DFT results

amorphous mixed oxide of indium, gallium and zinc in the atomic proportions 3:2:1, O atom (neighbours Zn at 1.95 Å (which has 5 O), In at 2.15 Å (5 O), In at 2.17 Å (5 O), In at 2.22 Å (6 O)), pristine structure from quench run 8, 1 eV line broadening, absolute energy scale set by the measured peak of ZnO
functional: LAK with a full core hole on r2SCAN geometries
remark: not checked against measurements; a learned potential made the glass
O K-edge σ_abs at peak 1 of 2: 1.08 Mb
O K-edge XAS peak cross-section (peak 2 of 2): 0.89 Mb

the gas-phase oxidative addition Ru(C2H5)Cp(CO) + HF → RuH(C2H5)CpF(CO)
functional: PBE0-D3(BJ)//ωB97X-D3(BJ)
remark: the same calculation in ωB97M-V missed its lab check on transition metals' reaction enthalpies; a species has a lower, rearranged form; the path may end in a higher isomer of the product
H(products) − H(reactants) at 298 K: 36.8 kJ mol⁻¹

bare α-Al2O3(0001), ordered monolayer of the carboxylic acid C12H25NO2 (R-COOH → RCOO* + H*, R = 11-aminoundecyl, H* on a surface anion), 5.11 molecules per nm², 1 per cell
functional: BEEF-vdW on rev-vdW-DF2 geometries
remark: not checked against measurements
energy change per molecule on reaction of the gas with the uncoated surface (negative if energy is released): -2.56 eV

amorphous ternary oxide containing gallium and zinc in a mole ratio of 2 to 1, Zn atom (bonded to 4 O; 3.89 Å from the defect) at interstitial H (charge -1; as H on metal; nearest metals Ga at 1.5 Å, Zn at 2.4 Å, Ga at 2.5 Å, Ga at 2.9 Å and Ga at 3.3 Å)
functional: LAK on r2SCAN geometries
remark: such values missed their lab check; a learned potential made the glass; usually not the lowest form at this charge
C_Q(⁶⁷Zn): 23.8 MHz

a shorted capacitor of wurtzite Al0.67Sc0.33N (0001) between Mo(110) electrodes, 8 cation planes thick, ordered alloy with zigzag chains of the rarer cation, bcc Mo strained to fit the film, abrupt single-domain model, with W in place of the metal of the electrode's first plane at its top interface, at the bottom electrode
functional: PBEsol on r2SCAN+rVV10 geometries
remark: the same calculation in r2SCAN+rVV10 missed its lab check; includes any change in the interface's bonding
electron barrier with polarization pointing away from the electrode minus that with it pointing toward the electrode: -0.32 eV

gas-phase dissociative ionization e⁻ + AlMe2(NMe2) → AlMe2 + NMe2⁺ (rearranged) + 2 e⁻
functional: B2GP-PLYP-D3(BJ)//ωB97X-D3(BJ)
remark: not checked against measurements
thermodynamic threshold (T = 0 K): 9.80 eV

MoOCl4 + Ga(CH3)3 → MoO(CH3)Cl3 + Ga(CH3)2Cl (gas-phase ligand exchange)
functional: ωB97X-D3(BJ)
Mo–Cl interatomic distance for the bond that reacts in the first reactant: 2.27 Å
BO_Mayer(Mo–Cl) of the reacting bond in reactant 1: 1.09
Hirshfeld partial charge on the Mo atom of the first reactant: 0.82 e
reacting Ga-C bond distance in reactant 2: 1.97 Å
Ga–C Mayer bond order in the second reactant (reacting bond): 1.03
Hirshfeld charge on Ga in the second reactant: 0.52 e

Zr substituting for Al at the Σ3 (112)[1-10] symmetric tilt grain boundary in CsCl-type RhAl, substituting for Al 1.3 Å from the boundary plane, one solute atom per 0.87 nm²
functional: r²SCAN
remark: not checked against measurements
solute segregation energy, referenced to a substitutional site in bulk RhAl (negative values favour segregation): -0.37 eV